* reduced-density amorphous InGaZnO4 (ρ = 4.75 g cm⁻³), O atom (neighbours Ga at 1.96 Å (which has 4 O), In at 2.19 Å (5 O), In at 2.21 Å (5 O), In at 2.25 Å (5 O); 2.71 Å from the defect) at an O vacancy (charge +2; the missing O was bonded to 2 In, 1 Ga and 1 Zn; nearest metals Ga at 2.1 Å, In at 2.2 Å, In at 2.7 Å, Zn at 2.9 Å and Ga at 3.1 Å): HSE06 on r2SCAN geometries (remark: such values missed their lab check; a learned potential made the glass; includes a lasting rearrangement of the glass) oxygen-17 quadrupolar coupling C_Q 1.72 MHz, asymmetry ηQ of the quadrupole coupling tensor 0.65